{"formula": "slab model of the tetragonal Hf0.5Zr0.5O2 (110) surface (P42/nmc, free-standing, 6 cation layers)", "case": "indices based on a 3.6 × 3.6 × 5.2 Å unit cell, layered Hf/Zr ordering, 1 adsorbed NH3 per face, 26 Å² surface cell", "xc": "r2SCAN on r2SCAN+rVV10 geometries", "remark": "not checked against measurements", "E(parent bulk) − E(monoclinic P21/c bulk) [meV per cation]": 114.1}
{"formula": "a free-standing (001) film of 6 cation layers cut from polar orthorhombic (Pca21) ZrO2", "case": "polar axis c, with 2 × (O replaced by 2 F) on each face per 27 Å² cell, faces named by its polarization as cut", "xc": "LDA on r2SCAN+rVV10 geometries", "remark": "not checked against measurements", "E(parent bulk) − E(monoclinic P21/c bulk) [meV per cation]": 40.1}
{"formula": "free-standing HfO2 slab (parent phase: polar orthorhombic Pca21, orientation: (001), cation layers: 2)", "case": "polar axis ∥ c, adsorbate-free, P+ and P− faces refer to the as-cut slab", "xc": "r2SCAN+rVV10", "remark": "not checked against measurements", "E(parent bulk) − E(monoclinic P21/c bulk) [meV per cation]": 44.8}